First-principles data

Within MACE-MPA-0 (machine-learned potential), monoclinic FePS in P2_1/c is found to have a lowest optical-branch frequency at the BZ center (negative for an imaginary mode) of 149.4 cm-1.
Within PBEsol, trigonal TiSi4C5 in P3m1 is found to have a lowest optical-branch frequency at the BZ center (negative for an imaginary mode) of 90.10 cm-1, a direction-averaged optical dielectric constant of 9.615 and an isotropically averaged refractive index n(λ → ∞) of 3.101.
monoclinic Y4HfZrN6 in C2/m (-3.6% (001) biaxial strain) was studied in PBEsol, where its lowest optical-branch frequency at the BZ center (negative for an imaginary mode) equals 136.4 cm-1.
WC-type RuB (+2% (10-10) biaxial strain) was studied in HSE06, where its lowest optical-branch frequency at the BZ center (negative for an imaginary mode) equals 505.6 cm-1.
monoclinic Lu2BiAsO8 in C2 (+2.4% (001) biaxial strain) was studied in r2SCAN (remark: doubtful: the cells may differ in a second way, such as a distortion that only some of them made, so their differences needn't come from the stated change), where its lowest optical-branch frequency at the BZ center (negative for an imaginary mode) equals 76.55 cm-1 and its direction-averaged optical dielectric constant equals 4.593.
Ge4SnSSe4 in R3m was studied in PBEsol, where its lowest optical-branch frequency at the BZ center (negative for an imaginary mode) equals 45.65 cm-1.
Within r2SCAN, cubic Ra2YMoO6 in Fm-3m (-1.5% (001) biaxial strain) is found to have a lowest optical-branch frequency at the BZ center (negative for an imaginary mode) of 89.78 cm-1.
monoclinic AgIrCuAl3 in P2/m was studied in PBEsol, where its lowest optical-branch frequency at the BZ center (negative for an imaginary mode) equals 59.67 cm-1, its λ equals 0.561 and its average distance an electron travels between collisions at room temperature equals 9.021 nm.
Co2AgAl in P3m1 (+2% uniaxial strain along [1-100]) was studied in PBEsol, where its lowest optical-branch frequency at the BZ center (negative for an imaginary mode) equals 71.28 cm-1.
Within r2SCAN, rhombohedral Cd2Mn3SSe4 in R3m (remark: not the ground state) is found to have a lowest optical-branch frequency at the BZ center (negative for an imaginary mode) of 25.99 cm-1.
Within SevenNet-l3i5 (machine-learned potential), Li2BaSrP2 in P-3m1 is found to have a lowest optical-branch frequency at the BZ center (negative for an imaginary mode) of 70.50 cm-1.
trigonal Ba3Au2Cd2As4 in P-3m1 was studied in PBEsol, where its lowest optical-branch frequency at the BZ center (negative for an imaginary mode) equals 31.71 cm-1.
tetragonal Mn2CdZnO4 in I-42m was studied in PET-OMat-S (machine-learned potential) (remark: not the ground state), where its lowest optical-branch frequency at the BZ center (negative for an imaginary mode) equals 105.7 cm-1.
Within HSE06, VB3 in R-3m (on the lattice of WB3) is found to have a lowest optical-branch frequency at the BZ center (negative for an imaginary mode) of 210.7 cm-1.
SrCaMgPAs in Cmc21 (at 1.5 GPa) was studied in PBEsol, where its lowest optical-branch frequency at the BZ center (negative for an imaginary mode) equals 81.15 cm-1.
Within LDA, rhombohedral GaS in R-3m is found to have a lowest optical-branch frequency at the BZ center (negative for an imaginary mode) of 73.09 cm-1.
tetragonal SrAg2PbS4 in I-42m was studied in PBEsol, where its lowest optical-branch frequency at the BZ center (negative for an imaginary mode) equals 53.15 cm-1.
Within r2SCAN, rhombohedral Zr2Co3Al in R-3m is found to have a lowest optical-branch frequency at the BZ center (negative for an imaginary mode) of 83.35 cm-1.
Within PBEsol, tetragonal Na2Te in P4/nmm is found to have a lowest optical-branch frequency at the BZ center (negative for an imaginary mode) of 57.27 cm-1.
TiNbWAl in P4mm was studied in PBEsol, where its lowest optical-branch frequency at the BZ center (negative for an imaginary mode) equals 154.7 cm-1.
Within r2SCAN, scheelite-type ScVO4 in I4_1/a (+2% (110) biaxial strain) is found to have a lowest optical-branch frequency at the BZ center (negative for an imaginary mode) of 167.4 cm-1, a direction-averaged optical dielectric constant of 5.505 and an isotropically averaged refractive index n(λ → ∞) of 2.346.
Within r2SCAN, layered hexagonal MgMoN2 (+1.5% (10-10) biaxial strain) is found to have a lowest optical-branch frequency at the BZ center (negative for an imaginary mode) of 114.4 cm-1, a direction-averaged optical dielectric constant of 11.21 and an isotropically averaged refractive index n(λ → ∞) of 3.349.
tetragonal BaZnAg3 in I4mm was studied in PBEsol, where its lowest optical-branch frequency at the BZ center (negative for an imaginary mode) equals 27.70 cm-1.
tetragonal CsAgCaH4 in I4mm was studied in PBEsol, where its lowest optical-branch frequency at the BZ center (negative for an imaginary mode) equals -586.8 cm-1, its direction-averaged optical dielectric constant equals 5.240 and its isotropically averaged refractive index n(λ → ∞) equals 2.289.